{"compound": "gas-phase dissociative electron attachment e⁻ + Hf(NMe2)(OH) → Hf(NMe2) + OH⁻", "method": "CCSD(T)//ωB97X-D3(BJ)", "remark": "not checked against measurements", "thermochemical threshold energy at 0 K [eV]": 3.92}
{"compound": "gas-phase ion-pair formation e⁻ + GaMe2(CH2SiMe3) → GaMe2⁺ + CH2SiMe3⁻ + e⁻", "method": "B2GP-PLYP-D3(BJ)//ωB97X-D3(BJ)", "remark": "not checked against measurements", "thermochemical threshold energy at 0 K [eV]": 8.40}
{"compound": "ZB Ga0.75Sc0.25N containing 12.5% lutetium (cation basis)", "system": "σ = 0, single SQS configuration, Ga30Sc12Lu6N48", "method": "HSE06 on r²SCAN+rVV10 geometries", "remark": "not checked against measurements", "energy relative to the wurtzite phase [meV per formula unit]": 78.4}
{"compound": "CoSi", "space_group": "P213", "system": "free-standing 0.22 nm thick (100) film, 4 atomic layers, both faces Co/Si-terminated and cut 0.87 Å above the next Co/Si layer", "method": "r2SCAN", "remark": "the relaxation wasn't fully converged; magnetic here, unlike the bulk, perhaps spuriously", "relaxed interlayer spacing (layers 1 and 2 from the top) [Å]": 0.002, "relaxed interlayer spacing (layers 2 and 3 from the top, negative as they have swapped) [Å]": -0.006, "relaxed interlayer spacing (layers 3 and 4 from the top) [Å]": 0.002}
{"compound": "low-density non-crystalline InGaZnO4 (mass density 4.75 g/cm³)", "system": "In atom (bonded to 5 O; 3.89 Å from the defect) at interstitial H (charge -1; as H on metal; nearest metals Ga at 1.6 Å, Zn at 2.1 Å, Ga at 3.2 Å, Zn at 3.4 Å and In at 3.7 Å)", "method": "r2SCAN", "remark": "not checked against measurements; a learned potential made the glass; usually not the lowest form at this charge; without the cell's charged background, about 0.2 eV higher per unit of positive charge; with the core hole its sign may differ", "initial-state In 1s binding-energy shift (relative to its element's mean in the defect-free film) [eV]": -0.35, "initial-state In 1s binding-energy shift (relative to the same atom without the defect) [eV]": -0.02}
{"compound": "Ni", "space_group": "Fm-3m", "system": "solute Cd on the (111) surface, unreconstructed, with the B step (close-packed, with a triangular microfacet), on the vicinal (332) surface with terraces 11.3 Å wide, one Cd per 7.3 Å of step, with Cd as an adatom on the terrace, in an hcp hollow", "method": "PBEsol", "remark": "converged only to about 0.04 eV", "change in the work function from the clean surface's [eV]": -0.60}
{"compound": "one Hf atom on free-standing monolayer h-BN with a single B vacancy whose 3 rim atoms are replaced by O", "method": "RPBE on r²SCAN+rVV10 geometries", "remark": "the same calculation in r2SCAN+rVV10 missed its lab check", "binding energy (at its deepest site, against the free atom, positive if bound) [eV]": 1.45, "energy relative to the free atom (at the transition state for passing through) [eV]": 0.81, "energy relative to an adatom on the pristine sheet (at its deepest site) [eV]": -1.32, "energy relative to an adatom on the pristine sheet (at the transition state for passing through) [eV]": 0.93}
{"compound": "AlHI2* on Al-terminated θ-CuAl2(001)", "method": "detailed balance with unit sticking on RPBE//rev-vdW-DF2", "remark": "the same calculation in rev-vdW-DF2 missed its lab check on binding energies", "log10 of the desorption rate constant in s⁻¹ (200 °C)": 4.8, "log10 of the desorption rate constant in s⁻¹ (300 °C)": 6.9, "log10 of the desorption rate constant in s⁻¹ (400 °C)": 8.4}
{"compound": "Mn_Ni substitution at the Σ3 (111)[1-10] STGB in CsCl-type NiAl", "system": "boundary loaded with 3.52 solute atoms per nm²", "method": "r²SCAN + Landauer transport", "remark": "this method missed its lab check on pure metals' clean boundaries; what a magnetic solute adds depends strongly on the functional; may not be converged", "specific resistance added to the clean boundary's [fΩ m²]": 0.361, "specific resistance [fΩ m²]": 1.06, "mean electron reflection probability [%]": 53.4, "Landauer conductance per area [×10¹⁵ S/m²]": 0.5035}
{"compound": "hydrogenated silicon nitride glass (SiN:H, H atomic fraction 20%) represented by Si44N62H26", "system": "reaction Si-H + HBr → Si-Br + H2 of one molecule with one Si-H bond, at one 1.48 Å bond picked for a low transition state, with the attacked Si bonded to H at 1.48, N at 1.74, N at 1.75 and N at 1.78 Å, and the leaving H to 1 Si, in the product", "method": "r²SCAN+rVV10", "remark": "the glass is a bond-switching model", "distance from the attacked Si to the molecule's Br [Å]": 2.24}
{"compound": "interstitial Cl in amorphous In-Ga-Zn oxide (In:Ga:Zn = 2:3:1)", "system": "at a site where it rests at charge -1 as a chloride ion, with Cl bonded to In at 2.54 Å, Ga at 2.56 Å, Fermi level at the conduction band minimum, against ½Cl2", "method": "HSE06 (relaxed in HSE06)", "remark": "a learned potential made the glass; not checked against measurements; one site in one model; the glass itself moved as HSE06 relaxed it", "formation energy (charge -1) [eV]": -0.93}
{"compound": "gas-phase DI process e⁻ + S(NH2)2 → 2e⁻ + H2NS⁺ + NH2", "method": "CCSD(T)//ωB97X-D3(BJ)", "remark": "not checked against measurements", "thermochemical threshold energy at 0 K [eV]": 11.11}
{"compound": "gaseous GaMe2(acac)", "system": "name: (acetylacetonato)dimethylgallium", "method": "PBE0-D3(BJ)//ωB97X-D3(BJ)", "remark": "not checked against measurements", "vertical ionization energy [eV]": 8.27, "adiabatic ionization energy [eV]": 8.02, "adiabatic electron affinity [eV]": 0.42, "anion vertical detachment energy [eV]": 0.79}
{"compound": "extra Al atom in amorphous SiO2 with one OH group per six Si", "system": "averaged over the lowest-energy site in each cell", "method": "DD-PBE0 on r²SCAN geometries", "remark": "not checked against measurements; the glass is a bond-switching model", "transition level above valence band (+3/+1) [eV]": 3.72}
{"compound": "the reaction CH3CH* + O* → CH2CH* + OH* on Rh(211)", "method": "optB88-vdW//rev-vdW-DF2", "remark": "not checked against measurements", "reaction energy (each species adsorbed separately) [eV]": -0.30}
{"compound": "amorphous InGaZnO_x (In/Ga/Zn molar ratio 3/1/2)", "system": "O atom (bonded to 3 In and 1 Zn; 2.68 Å from the defect) at an O vacancy holding one H (charge +1; as H on metal; the missing O was bonded to 2 In and 2 Zn; nearest metals Zn at 1.8 Å, In at 2.1 Å, In at 2.5 Å, Zn at 2.6 Å and In at 3.1 Å)", "method": "r2SCAN", "remark": "such values missed their lab check; a learned potential made the glass", "quadrupole coupling C_Q of ¹⁷O [MHz]": -2.50, "field-gradient asymmetry η": 0.32}
{"compound": "tetragonal BaGa4", "space_group": "I4/mmm", "system": "r2SCAN-optimized geometry", "method": "HSE06 + Boltzmann transport with a constant mean free path", "remark": "not checked against measurements", "transverse orbital magnetoresistance Δρ/ρ (averaged over three axes, with field times mean free path at 100 T nm) [%]": 5.3, "transverse orbital magnetoresistance Δρ/ρ (averaged over three axes, with field times mean free path at 1000 T nm) [%]": 77, "longitudinal orbital magnetoresistance Δρ/ρ (averaged over three axes, with field times mean free path at 100 T nm) [%]": 3.1, "longitudinal orbital magnetoresistance Δρ/ρ (averaged over three axes, with field times mean free path at 1000 T nm) [%]": 31}
{"compound": "gas-phase reaction ScCp2(tBu) → ScCp2 + tBu", "method": "PBE0-D3(BJ)", "Sc-C distance to the leaving ligand in the reactant [Å]": 2.263, "total Wiberg-Mayer bond order to the leaving ligand": 0.64, "relaxed force constant of the bond that breaks [N/m]": 134, "Bader charge on the leaving ligand in the reactant [e]": -0.57, "electronic dissociation energy to unrelaxed fragments [kJ/mol]": 274}
{"compound": "Li adatom on a free-standing 1T-PtS2 monolayer containing a single top-layer S vacancy", "system": "deposited from above, final relaxed position", "method": "r²SCAN+rVV10", "remark": "this method missed its lab check", "height above the sheet's mid-plane [Å]": 2.03}
{"compound": "cyclo[C(CH2CH3)(O)CCHCHCHCH]* + O* → cyclo[C(CH2CH3)(O)CCCHCHCH]* + OH* on Mo(321)", "method": "RPBE//rev-vdW-DF2", "activation barrier from the separately adsorbed reactants [eV]": 1.30}
{"compound": "reaction SiHOC(CH3)(CHC(CH3)(O))* → acac* + SiH* on Ni/Si-terminated NiSi(010) (axes b < a < c)", "system": "acac: acetylacetonate", "method": "harmonic transition-state theory on rev-vdW-DF2", "remark": "this method missed its lab check on barriers", "log10 of the forward rate constant in s⁻¹ (200 °C)": 12.2, "log10 of the forward rate constant in s⁻¹ (300 °C)": 12.3, "log10 of the forward rate constant in s⁻¹ (400 °C)": 12.3, "log10 of the backward rate constant in s⁻¹ (300 °C, per site at unit coverages)": 6.7}
{"compound": "isolated neutral Zn–Nb diatomic system", "system": "lowest electronic state found, unrestricted calculation", "method": "scalar-relativistic MP2", "remark": "unlike r2SCAN's", "net number of unpaired spins (1.4 Å apart)": 3}
{"compound": "reaction Al(C2H5)3(g) + RuO4(g) → RuAl(s) + 3/2 C2H4(g) + 3/2 C2H6(g) + 2 O2(g)", "method": "CCSD(T) with measured sublimation enthalpies and rev-vdW-DF2's formation energy of the solid", "reaction enthalpy at 298 K [eV]": 1.07}
{"compound": "zinc blende Al0.75Sc0.25N doped with Hf on 18.8% of cation sites, charge-compensated by cation vacancies on 6.25% of cation sites", "system": "σ = 0, single SQS configuration, Al24Sc12Hf9N48", "method": "HSE06 on r²SCAN+rVV10 geometries", "remark": "this method missed its lab check", "calculated band gap (counting any defect levels) [eV]": 2.56}